| Crystal | Space group | System | Functional | Surface energy [J/m²] |
|---|---|---|---|---|
| Cu7Ni5 | P-3m1 | (01-14) facet | r2SCAN | 1.78 |
| Nb2W3Mo4 | P-3m1 | (11-22) surface | r2SCAN | 3.53 |
| ZnSr11Ba24O36 | Pm | (021) facet | r2SCAN | 0.60 |
| ordered Mg0.5Zn0.5S | Pna21 | (210) facet | r2SCAN+rVV10 | 0.67 |